Computed values

Q: What does r2SCAN+rVV10 give for Ca6Ni2Zn3As6 (P-62m, #189)?
A: The shear modulus μ is 30 GPa and the tensile modulus is 76 GPa.

Task: estimate the r2SCAN+rVV10 result for HgRh2Se4 (Fd-3m).
Answer: shear modulus μ 29 GPa and tensile modulus 79 GPa

Q: What does DFT (r2SCAN) give for TiAl2Ge (I4/mmm)?
A: The shear modulus μ is 81 GPa and the tensile modulus is 199 GPa.

Q: What does r2SCAN+rVV10 give for Zr2Te7 (P-31m, #162)?
A: The shear modulus μ is 18 GPa and the tensile modulus is 45 GPa.

Task: estimate the DFT (r2SCAN) result for CsPr3Ru6Ir2Si6Sb2 (P-4m2, #115).
Answer: shear modulus μ 55 GPa and tensile modulus 136 GPa

Task: estimate the DFT (r2SCAN) result for ScSb5O14 (P21, #4).
Answer: shear modulus μ 92 GPa and tensile modulus 232 GPa

Task: estimate the r2SCAN+rVV10 result for Sr5PtBi3 (P63/mcm).
Answer: shear modulus μ 19 GPa and tensile modulus 49 GPa

Q: What does DFT (PBEsol) give for Al4GeP3 (P-4m2, #115)?
A: The shear modulus μ is 37 GPa and the tensile modulus is 95 GPa.

Task: estimate the r2SCAN+U result for Ba3PdV4(PO4)8 (P1).
Answer: shear modulus μ 38 GPa and tensile modulus 93 GPa

Q: What does DFT (PBEsol) give for Tm4GaTe3 (P2/c, #13)?
A: The shear modulus μ is 37 GPa and the tensile modulus is 93 GPa.

Q: What does DFT (r2SCAN) give for Mg6GeSe8 (Fm-3m, #225)?
A: The shear modulus μ is 39 GPa and the tensile modulus is 95 GPa.

Q: What does DFT (r2SCAN) give for Ni9Si16 (Fm-3m)?
A: The shear modulus μ is 36 GPa and the tensile modulus is 100 GPa.

Q: What does DFT (r2SCAN) give for NiAl6TiO12 (R3, #146)?
A: The shear modulus μ is 140 GPa and the tensile modulus is 353 GPa.

Task: estimate the r2SCAN+rVV10 result for YI2 (P-3m1, #164).
Answer: shear modulus μ 11 GPa and tensile modulus 28 GPa

Task: estimate the DFT (r2SCAN) result for Ti12Pt2Au4C9 (C2/m, #12).
Answer: shear modulus μ 98 GPa and tensile modulus 252 GPa

Q: What does DFT (r2SCAN) give for indium sulphide (I41/amd, #141)?
A: The shear modulus μ is 22 GPa and the tensile modulus is 59 GPa.

Task: estimate the r2SCAN+rVV10 result for vanadium dioxyfluoride (P21/c, #14).
Answer: shear modulus μ 28 GPa and tensile modulus 57 GPa

Task: estimate the DFT (r2SCAN) result for Mn2TiGe (Fm-3m, #225).
Answer: shear modulus μ 53 GPa and tensile modulus 134 GPa

Q: What does DFT (r2SCAN) give for Bi10Cu11Sb2S23 (Pm)?
A: The shear modulus μ is 21 GPa and the tensile modulus is 55 GPa.

Measurements on Ag (Fm-3m) find a shear modulus of 28 GPa (single crystal) and a Young's modulus of 75 GPa (293 K).
Task: estimate the r2SCAN+rVV10 result for elemental silver (P-31m, #162).
Answer: shear modulus μ 23 GPa and tensile modulus 65 GPa

Q: What does DFT (PBEsol) give for Bi2CuHf4S11Cl (P21/m, #11)?
A: The shear modulus μ is 17 GPa and the tensile modulus is 41 GPa.

Q: What does r2SCAN+U give for Ti3SnO8 (Cmmm, #65)?
A: The shear modulus μ is 113 GPa and the tensile modulus is 292 GPa.

Q: What does DFT (r2SCAN) give for Ca2HfO3 (P63/mmc, #194)?
A: The shear modulus μ is 106 GPa and the tensile modulus is 258 GPa.

Q: What does r2SCAN+rVV10 give for germanium monosulfide (Pm, #6)?
A: The shear modulus μ is 26 GPa and the tensile modulus is 62 GPa.

Q: What does DFT (r2SCAN) give for SrPtZn (Pnma)?
A: The shear modulus μ is 30 GPa and the tensile modulus is 79 GPa.

Q: What does DFT (r2SCAN) give for RbTa(PO4)2 (P-3, #147)?
A: The shear modulus μ is 23 GPa and the tensile modulus is 51 GPa.

Q: What does r2SCAN+U give for ScV3O9 (C2/m)?
A: The shear modulus μ is 43 GPa and the tensile modulus is 107 GPa.

Q: What does DFT (r2SCAN) give for MgInGaS4 (P4122, #91)?
A: The shear modulus μ is 38 GPa and the tensile modulus is 98 GPa.

Q: What does DFT (r2SCAN) give for ZrNbGa4 (C2/m, #12)?
A: The shear modulus μ is 73 GPa and the tensile modulus is 182 GPa.

Q: What does r2SCAN+U give for CoVO4 (C2/m, #12)?
A: The shear modulus μ is 68 GPa and the tensile modulus is 181 GPa.

Q: What does DFT (r2SCAN) give for MgPtAl2O6 (R3, #146)?
A: The shear modulus μ is 120 GPa and the tensile modulus is 305 GPa.

Q: What does DFT (r2SCAN) give for Al2Si34C35O (Fmm2, #42)?
A: The shear modulus μ is 194 GPa and the tensile modulus is 450 GPa.